Calculated properties

Task: estimate the HSE result for tetragonal GaAgGeO$_4$ in I$\bar{4}$.
Answer: ion-clamped dielectric constant 3.11, index of refraction 1.76, refractive index anisotropy (Δn) 0.020, sub-gap reflectivity R 0.076 and clamped-ion polarisability 10.2 Å³ per formula unit

Q: What does HSE give for Ga2Se2S in Cc?
A: The ion-clamped dielectric constant is 5.97, the index of refraction is 2.44, the refractive index anisotropy (Δn) is 0.068, the sub-gap reflectivity R is 0.176 and the clamped-ion polarisability is 18.1 Å³ per formula unit.

Q: What does r2SCAN+U and HSE06 give for monoclinic Ga$_4$MnO$_8$ in C2/m?
A: The ion-clamped dielectric constant is 4.17, the lattice contribution to the permittivity ε$_{latt}$ is 7.35, the index of refraction is 2.04, the refractive index anisotropy (Δn) is 0.237, the sub-gap reflectivity R is 0.117 and the clamped-ion polarisability is 17.3 Å³ per formula unit.

Q: What does HSE give for BaSbO(BO3) in Pnma?
A: The ion-clamped dielectric constant is 3.49, the index of refraction is 1.87, the refractive index anisotropy (Δn) is 0.215, the sub-gap reflectivity R is 0.092 and the clamped-ion polarisability is 11.7 Å³ per formula unit.